First-principles data

Compound; Case; Functional; Remark; Result
amorphous InGaZnO4 with 6.9 OH per nm²; "surface Ga atom (bonded to 3 O, and to N of the adsorbate; 1.1 Å below the adsorbate-free surface's top heavy atom) beside intact adsorbed SiH2(NHtBu)2, coverage 0.43 per nm²"; r2SCAN ΔSCF on r2SCAN+rVV10 geometries; "its lab check passed, but had no case like this; one small patch, and a learned potential made the glass; the surface is metastable, as it has a lower form; a bond of the surface opens"; "Ga 2p3/2 binding energy shift relative to the substrate peak 0.56 eV; initial-state contribution to the Ga 2p3/2 core-level shift relative to the substrate peak 0.34 eV; final-state (screening) contribution to the Ga 2p3/2 binding energy shift from the substrate line 0.22 eV"
Si(100)-(2×1), with one NH2 and one H on each dimer, and every NH2 on the same side of the row; Ga atom (bonded to 3 C, and to N of the surface) of intact adsorbed GaEt3, coverage 0.85 per nm²; r2SCAN ΔSCF on r2SCAN+rVV10 geometries; not checked against measurements; "Ga 2p3/2 core-level shift (CLS) vs. gas-phase TEGa Ga bonded to 3 C -2.77 eV; initial-state part of the Ga 2p3/2 shift (relative to Ga bonded to 3 C in gaseous GaEt3) -1.35 eV; final-state (screening) part of the Ga 2p3/2 shift (relative to Ga bonded to 3 C in gaseous GaEt3) -1.42 eV"
bare GaN(10-10); "surface Ga atom (bonded to 3 N, and to O of the adsorbate; 0.1 Å below the adsorbate-free surface's top heavy atom; one of 5 alike) beside reacted W(CO)6 (split into C6O5W (on Ga and N) and O (on Ga)), coverage 1.01 per nm²"; r2SCAN ΔSCF on r2SCAN+rVV10 geometries; "its lab check passed, but had no case like this; other products may be lower"; "Ga 2p3/2 binding energy shift relative to the substrate peak 0.51 eV; initial-state contribution to the Ga 2p3/2 core-level shift relative to the substrate peak 0.42 eV; final-state (screening) contribution to the Ga 2p3/2 binding energy shift from the substrate line 0.09 eV"
bare GaAs(110); "Ga atom (in C4H10Ga; bonded to 2 C, and to 2 As of the surface) of reacted GaEt3 (split into C4H10Ga (on As) and C2H5 (on Ga)), coverage 0.74 per nm²"; r2SCAN ΔSCF on r2SCAN+rVV10 geometries; "its lab check passed, but had no case like this; other products may be lower"; "Ga 2p3/2 binding energy shift relative to the substrate peak -0.02 eV; initial-state contribution to the Ga 2p3/2 core-level shift relative to the substrate peak -0.45 eV; final-state (screening) contribution to the Ga 2p3/2 binding energy shift from the substrate line 0.43 eV"
clean β-Ga₂O₃(010) slab; "surface Ga atom (bonded to H and 3 O; 0.2 Å below the adsorbate-free surface's top heavy atom) beside reacted SiHMe3 (split into C3H9Si (on O) and H (on Ga)), surface concentration Γ = 0.73 nm⁻²"; HSE06 ΔSCF on r2SCAN+rVV10 geometries; "its lab check passed, but had no case like this; the surface is metastable, as it has a lower form; other products may be lower"; Ga 2p3/2 binding energy shift relative to the substrate peak -0.51 eV
hydrogen-passivated Si₀.₅Ge₀.₅(100)-2×1 surface (one H on each dimer atom); "Ga atom (in C2H6Ga; bonded to 2 C, and to Si of the surface) of the adsorbed product of the step Si-H* + GaMe3 → Si-GaMe2* + CH4, surface concentration Γ = 0.82 nm⁻²"; r2SCAN ΔSCF on r2SCAN+rVV10 geometries; "not checked against measurements; one random arrangement of the alloy; the product may have lower forms"; "shift in gallium 2p3/2 core-electron binding energy (ΔCEBE) from Ga bonded to 3 C in the free Ga(CH₃)₃ molecule -1.44 eV; ΔEIS(Ga 2p3/2) relative to Ga bonded to 3 C in gaseous GaMe3 0.81 eV; final-state (screening) contribution to the Ga 2p3/2 core-level shift relative to Ga bonded to 3 C in gaseous GaMe3 -2.25 eV"